| compound | space group | system | functional | remark | result |
|---|---|---|---|---|---|
| PrSF | P4/nmm | electron carriers | r2SCAN+SOC | - | Seebeck coefficient at 900 K (doping 1e+18 per cm³) -533 μV/K; Seebeck coefficient at 900 K (doping 1e+19 per cm³) -336 μV/K; Seebeck coefficient at 900 K (doping 1e+20 per cm³) -154 μV/K |
| strontium magnesium bismuth fluoride SrMgBiF | P4/nmm | electron carriers | r2SCAN+SOC | The undoped crystal's own electrons and holes change the coefficient by 10 μV/K or more up to 10¹⁸ per cm³ at 900 K, and the second set's often at heavier doping and lower temperature too. Those values hang on the gap, and on giving electrons and holes the same relaxation time. r2SCAN usually makes a gap too narrow. HSE06 gives these bands a gap of 0.78 eV | Seebeck coefficient at 900 K (doping 1e+18 per cm³) -386 μV/K; Seebeck coefficient at 900 K (doping 1e+19 per cm³) -384 μV/K; Seebeck coefficient at 900 K (doping 1e+20 per cm³) -219 μV/K; Seebeck coefficient at 900 K (doping 1e+21 per cm³) -94 μV/K |
| RbSb2 | C2/m | electrons | HSE06+SOC | - | Seebeck coefficient at 900 K (doping 1e+18 per cm³) -506 μV/K; Seebeck coefficient at 900 K (doping 1e+19 per cm³) -474 μV/K; Seebeck coefficient at 900 K (doping 1e+20 per cm³) -286 μV/K; Seebeck coefficient at 900 K (doping 1e+21 per cm³) -124 μV/K |
| zinc blende ZnS | F-43m | electron carriers | r2SCAN+SOC | - | Seebeck coefficient at 900 K (doping 1e+18 per cm³) -432 μV/K; Seebeck coefficient at 900 K (doping 1e+19 per cm³) -240 μV/K; Seebeck coefficient at 900 K (doping 1e+20 per cm³) -89 μV/K |
| silver cadmium tin sulfide Ag2CdSnS4 | Pmn21 | hole transport | r2SCAN+SOC | The undoped crystal's own electrons and holes change the coefficient by 10 μV/K or more up to 10¹⁹ per cm³ at 900 K, and the second set's often at heavier doping and lower temperature too. Those values hang on the gap, and on giving electrons and holes the same relaxation time. r2SCAN usually makes a gap too narrow. HSE06 gives these bands a gap of 1.41 eV | Seebeck coefficient at 900 K (doping 1e+18 per cm³) 102 μV/K; Seebeck coefficient at 900 K (doping 1e+19 per cm³) 492 μV/K; Seebeck coefficient at 900 K (doping 1e+20 per cm³) 314 μV/K; Seebeck coefficient at 900 K (doping 1e+21 per cm³) 155 μV/K |
| TlSe-type thallium indium selenide | - | hole transport | r2SCAN+SOC | The undoped crystal's own electrons and holes change the coefficient by 10 μV/K or more up to 10¹⁸ per cm³ at 900 K, and the second set's often at heavier doping and lower temperature too. Those values hang on the gap, and on giving electrons and holes the same relaxation time. r2SCAN usually makes a gap too narrow. HSE06 gives these bands a gap of 0.89 eV | Seebeck coefficient at 900 K (doping 1e+18 per cm³) 340 μV/K; Seebeck coefficient at 900 K (doping 1e+19 per cm³) 362 μV/K; Seebeck coefficient at 900 K (doping 1e+20 per cm³) 178 μV/K; Seebeck coefficient at 900 K (doping 1e+21 per cm³) 52 μV/K |
| gold iridium selenide AuIrSe2 | R-3m | hole transport | r2SCAN+SOC | The undoped crystal's own electrons and holes change the coefficient by 10 μV/K or more up to 10¹⁸ per cm³ at 600 K and up to 10¹⁹ at 900 K, and the second set's often at heavier doping and lower temperature too. Those values, of which some even have their sign reversed, hang on the gap, and on giving electrons and holes the same relaxation time. r2SCAN usually makes a gap too narrow. HSE06 gives these bands a gap of 1.40 eV | Seebeck coefficient at 900 K (doping 1e+18 per cm³) -180 μV/K; Seebeck coefficient at 900 K (doping 1e+19 per cm³) 387 μV/K; Seebeck coefficient at 900 K (doping 1e+20 per cm³) 334 μV/K; Seebeck coefficient at 900 K (doping 1e+21 per cm³) 146 μV/K |
| tetragonal CsPb2Cl5 | - | hole transport | r2SCAN+SOC | - | Seebeck coefficient at 900 K (doping 1e+18 per cm³) 808 μV/K; Seebeck coefficient at 900 K (doping 1e+19 per cm³) 610 μV/K; Seebeck coefficient at 900 K (doping 1e+20 per cm³) 411 μV/K; Seebeck coefficient at 900 K (doping 1e+21 per cm³) 208 μV/K |
| As2TeSe2 | R3m | electrons | HSE06+SOC | - | Seebeck coefficient at 900 K (doping 1e+18 per cm³) -279 μV/K; Seebeck coefficient at 900 K (doping 1e+19 per cm³) -384 μV/K; Seebeck coefficient at 900 K (doping 1e+20 per cm³) -225 μV/K; Seebeck coefficient at 900 K (doping 1e+21 per cm³) -120 μV/K |
| SrAg2GeSeS3 | P1 | holes | HSE06+SOC | - | Seebeck coefficient at 900 K (doping 1e+18 per cm³) 533 μV/K; Seebeck coefficient at 900 K (doping 1e+19 per cm³) 336 μV/K; Seebeck coefficient at 900 K (doping 1e+20 per cm³) 156 μV/K |
| Ag2SnSe2S | Cmc21 | electron carriers | r2SCAN+SOC | The undoped crystal's own electrons and holes change the coefficient by 10 μV/K or more up to 10¹⁸ per cm³ at 600 K and up to 10¹⁹ at 900 K, and the second set's often at heavier doping and lower temperature too. Those values hang on the gap, and on giving electrons and holes the same relaxation time. r2SCAN usually makes a gap too narrow. HSE06 gives these bands a gap of 0.80 eV | Seebeck coefficient at 900 K (doping 1e+18 per cm³) -131 μV/K; Seebeck coefficient at 900 K (doping 1e+19 per cm³) -136 μV/K; Seebeck coefficient at 900 K (doping 1e+20 per cm³) -68 μV/K |
| PdP2 | C2/c | electrons | HSE06+SOC | - | Seebeck coefficient at 900 K (doping 1e+18 per cm³) -541 μV/K; Seebeck coefficient at 900 K (doping 1e+19 per cm³) -418 μV/K; Seebeck coefficient at 900 K (doping 1e+20 per cm³) -237 μV/K; Seebeck coefficient at 900 K (doping 1e+21 per cm³) -105 μV/K |
| SnB2S4 | Cccm | holes | HSE06+SOC | - | Seebeck coefficient at 900 K (doping 1e+18 per cm³) 682 μV/K; Seebeck coefficient at 900 K (doping 1e+19 per cm³) 484 μV/K; Seebeck coefficient at 900 K (doping 1e+20 per cm³) 287 μV/K; Seebeck coefficient at 900 K (doping 1e+21 per cm³) 105 μV/K |
| Bi2MgHfO6 | R3 | holes | r2SCAN+SOC | - | Seebeck coefficient at 900 K (doping 1e+18 per cm³) 862 μV/K; Seebeck coefficient at 900 K (doping 1e+19 per cm³) 663 μV/K; Seebeck coefficient at 900 K (doping 1e+20 per cm³) 464 μV/K; Seebeck coefficient at 900 K (doping 1e+21 per cm³) 264 μV/K |
| ZnGaON | Pca21 | electron carriers | HSE06+SOC | - | Seebeck coefficient at 900 K (doping 1e+18 per cm³) -445 μV/K; Seebeck coefficient at 900 K (doping 1e+19 per cm³) -252 μV/K; Seebeck coefficient at 900 K (doping 1e+20 per cm³) -95 μV/K |
| KB5O6(OH)4·2H2O | Aea2 | electrons | r2SCAN+SOC | - | Seebeck coefficient at 900 K (doping 1e+18 per cm³) -570 μV/K; Seebeck coefficient at 900 K (doping 1e+19 per cm³) -372 μV/K; Seebeck coefficient at 900 K (doping 1e+20 per cm³) -185 μV/K |
| arsenopyrite-type cobalt diantimonide | - | electron carriers | r2SCAN+SOC | The undoped crystal's own electrons and holes change the coefficient by 10 μV/K or more up to 10²¹ per cm³ at 300 K, up to 10²¹ at 600 K and up to 10²¹ at 900 K, and the second set's often at heavier doping and lower temperature too. Those values, of which some even have their sign reversed, hang on the overlap, and on giving electrons and holes the same relaxation time. HSE06 gives these bands no gap | Seebeck coefficient at 900 K (doping 1e+18 per cm³) -9 μV/K; Seebeck coefficient at 900 K (doping 1e+19 per cm³) -10 μV/K; Seebeck coefficient at 900 K (doping 1e+20 per cm³) -23 μV/K; Seebeck coefficient at 900 K (doping 1e+21 per cm³) -95 μV/K |
| LaSi3N5 | P212121 | electron carriers | r2SCAN+SOC | - | Seebeck coefficient at 900 K (doping 1e+18 per cm³) -806 μV/K; Seebeck coefficient at 900 K (doping 1e+19 per cm³) -607 μV/K; Seebeck coefficient at 900 K (doping 1e+20 per cm³) -409 μV/K; Seebeck coefficient at 900 K (doping 1e+21 per cm³) -211 μV/K |
| CsCl-type barium monotelluride | - | electron carriers | HSE06+SOC | - | Seebeck coefficient at 900 K (doping 1e+18 per cm³) -608 μV/K; Seebeck coefficient at 900 K (doping 1e+19 per cm³) -412 μV/K; Seebeck coefficient at 900 K (doping 1e+20 per cm³) -226 μV/K; Seebeck coefficient at 900 K (doping 1e+21 per cm³) -98 μV/K |
| SiP2Se6 | R3 | hole transport | HSE06+SOC | - | Seebeck coefficient at 900 K (doping 1e+18 per cm³) 820 μV/K; Seebeck coefficient at 900 K (doping 1e+19 per cm³) 622 μV/K; Seebeck coefficient at 900 K (doping 1e+20 per cm³) 424 μV/K; Seebeck coefficient at 900 K (doping 1e+21 per cm³) 228 μV/K |
| BaTi(AsO4)2 | C2/m | electron carriers | HSE06+SOC | - | Seebeck coefficient at 900 K (doping 1e+18 per cm³) -699 μV/K; Seebeck coefficient at 900 K (doping 1e+19 per cm³) -501 μV/K; Seebeck coefficient at 900 K (doping 1e+20 per cm³) -303 μV/K; Seebeck coefficient at 900 K (doping 1e+21 per cm³) -118 μV/K |
| C12H8FeN10 | C2/m | hole transport | HSE06+SOC | - | Seebeck coefficient at 900 K (doping 1e+18 per cm³) 779 μV/K; Seebeck coefficient at 900 K (doping 1e+19 per cm³) 581 μV/K; Seebeck coefficient at 900 K (doping 1e+20 per cm³) 381 μV/K; Seebeck coefficient at 900 K (doping 1e+21 per cm³) 175 μV/K |
| Bi2(SeO3)3 | P21/c | electrons | HSE06 hybrid DFT | - | Seebeck coefficient at 900 K (doping 1e+18 per cm³) -729 μV/K; Seebeck coefficient at 900 K (doping 1e+19 per cm³) -531 μV/K; Seebeck coefficient at 900 K (doping 1e+20 per cm³) -333 μV/K; Seebeck coefficient at 900 K (doping 1e+21 per cm³) -140 μV/K |
| AgAsSe2 | R-3m | hole transport | HSE06+SOC | - | Seebeck coefficient at 900 K (doping 1e+18 per cm³) -32 μV/K; Seebeck coefficient at 900 K (doping 1e+19 per cm³) 73 μV/K; Seebeck coefficient at 900 K (doping 1e+20 per cm³) 307 μV/K; Seebeck coefficient at 900 K (doping 1e+21 per cm³) 149 μV/K |